## ZrSn3S8 [#166], uniaxially strained by -3% along [0001], zero transverse strain
RPBE results
average electron effective mass: 0.17 mₑ

## AlVO3 [#221]
r²SCAN+rVV10 results
near-Fermi-level density of states (DOS, window half-width ≈ 0.2 eV): 0.431 states/eV per atom
spin polarization ratio near the Fermi energy: 100 %
highest spin moment of any atom: 2.178 μB

## Ti3Ru8Al [R3m]
SevenNet-0 (machine-learned potential) results
volume per atom: 15 Å3/atom

## Ti2CN [#25], ε_biax = -1.2% in the (100) plane
WC results
near-Fermi-level density of states (DOS, window half-width ≈ 0.2 eV): 0.766 states/eV per atom
mean carrier speed at the Fermi energy: 2.314 10⁵ m/s

## ordered Mg0.5Zn0.5O [#8], ε_biax = +1% in the (010) plane
SevenNet-0 (machine-learned potential) results
volume per atom: 12 Å3/atom

## Cu3Au-type TaIr3, ε_biax = +2.25% in the (001) plane
WC results
near-Fermi-level density of states (DOS, window half-width ≈ 0.2 eV): 0.399 states/eV per atom
mean carrier speed at the Fermi energy: 5.806 10⁵ m/s

## HfRe2 [#194], ε_biax = -0.75% in the (0001) plane
PBEsol results
a-axis lattice constant: 5.185 angstrom
c lattice constant: 8.624 angstrom
crystallographic density Dx: 18.23 g/cm^3
mean nearest-neighbour (NN) spacing: 2.714 angstrom
distance from rhenium to the closest atom in its first coordination shell: 2.519 angstrom
longest Re–X distance (X = first-shell neighbor): 2.666 angstrom
measured: unstrained HfRe2 (MgZn2 type (C14), P63/mmc): a = 5.249, c = 8.593 Å

## Ba2BiTaO6 [#25], ε_biax = +3% in the (100) plane
PBE results
longest Bi–X distance (X = first-shell neighbor): 2.528 angstrom
strain component in the direction normal to (100): -1.195 %

## Hf2SnPtS8 [#10], -1.6% [100] uniaxial strain
PBE+D3(BJ) results
average electron effective mass: 0.47 mₑ

## LuFe2B2C [#139]
PBEsol results
crystallographic density Dx: 8.475 g/cm^3
mean nearest-neighbour (NN) spacing: 1.845 angstrom
a-axis lattice constant: 3.382 angstrom
c lattice constant: 10.97 angstrom
mean bond length between the Fe site and its 4 nearest neighbours: 2.106 angstrom

## Sn2GeSiO8 [#35], ε_biax = +3% in the (010) plane
rigid-ion Morse (force field) results
lowest ω_opt(Γ) (< 0 if imaginary): -69.25 cm⁻¹

## B1 BaSe
PBE results
total (electronic + ionic) dielectric constant: 14
measured: static permittivity = 10.7